crystal  space group  method  computed band-gap energy [eV]
Ga3InP3Sb  #1  HSE06@PBE  1.11